First-principles data

1. Zn4Mg2S3Te3 (space group Cm): vdW-DF-cx (remark: doubtful: it includes the strain energy of another functional's geometry) energy of mixing from Mg2STe and Zn2STe in the P3m1 structure 8.532 meV/atom